First-principles data

DFT-r2SCAN run on 21R-silicon carbide, +2.25% shear strain between [1-100] and [0001] finished: CBM effective mass = 0.46 m_0; vs experimental value: unstrained SiC (phase not stated): electron mass = 0.6 m_e (mean value)